First-principles data

Calculations on BiBr3Cs4 (C2/m, monoclinic) with r2SCAN+rVV10 yield a static dielectric constant of 8.